Simulation summary

* BaZrSi2O7(010) slab in P2_1/c, monoclinic, outermost layer Zr, subsurface Ba, from the bulk band edges: r²SCAN ionization energy 5.28 eV
* I-Cu2WS4(001) slab, outermost layer 2 S, subsurface Cu2W, from the bulk band edges: r2SCAN+rVV10 electron affinity 4.23 eV
* baddeleyite-type HfO2, Si-for-Hf substitution adjacent to a S-for-O substitution: HSE06 (remark: the host may rearrange around S_O–Si_Hf(+8); S_O–Si_Hf(+8) may not be converged; S_O(+8) may not be converged; a level of S_O–Si_Hf may be missing) binding energy (positive if they attract) (S_O(+8) + Si_Hf(0) → S_O–Si_Hf(+8)) 3.41 eV
* TlLaGeSe4 in Pbca, orthorhombic, N-for-Se substitution, 8c site (0.09, 0.66, 0.7), most favorable growth conditions for this defect: r2SCAN+rVV10 with HSE06 band edges formation energy with Fermi level at valence band top (charge +1) 2.75 eV, formation energy with Fermi level at valence band top (charge 0) 2.90 eV, formation energy with Fermi level at valence band top (charge -1) 3.12 eV
* ordered InSb0.25As0.75 in P-43m, cubic, isolated V solute atom: r2SCAN+rVV10 (remark: it replaces In; with a chemical potential of -0.4 eV for the replaced atom) heat of solution from its element 0.30 eV
* ErBi2O4Cl in P4/mmm, tetragonal, S-for-Cl substitution: r2SCAN with HSE06 band edges (remark: further charges may be stable; 4f levels left out) transition level above valence band (0/-1) 1.06 eV, transition level below conduction band (0/-1) 1.39 eV
* Ba2InSbSe5 in Cmc2_1, orthorhombic, In-on-Sb antisite, at the allowed chemical potentials that minimize its formation energy: r2SCAN+rVV10 with HSE06 band edges (remark: further charges may be stable; By its imaginary polar vibration the perfect crystal would distort at 0 K, and these numbers are for the undistorted form) formation energy with Fermi level in mid gap 0.25 eV
* columbite-type MgV2O6(010) slab in Pbcn, orthorhombic, outermost layer 2 O, subsurface 2 O, 2 O and MgV2: r²SCAN filled surface states above valence top 0.17 eV, tensile surface stress averaged over directions -0.9 N/m